K3Sn3Sb2As (Cmc21, #36) was studied in r²SCAN+rVV10, where its hot-hole cooling rate due to polar phonons equals 0.233 eV/ps, its hot-hole polar optical phonon emission time equals 39.6 fs, its effective mass of hot holes equals 0.515 m0 and its 1/ε_∞ − 1/ε_0 entering the cooling rate equals 0.0214.